Simulation summary

[transition-state theory on RPBE with r²SCAN+rVV10's prefactor] Ru/Os(0001) (single adatom, B step, triangular microfacet) (remark: the same calculation in r2SCAN+rVV10 missed its lab check on barriers; functionals disagree on its spin): rate constant k(25 °C) per path for hops along the step's lower edge = 66 s⁻¹, rate constant k(100 °C) per path for hops along the step's lower edge = 8000 s⁻¹, rate constant k(250 °C) per path for hops along the step's lower edge = 1.9e+06 s⁻¹, rate constant k(400 °C) per path for hops along the step's lower edge = 3.9e+07 s⁻¹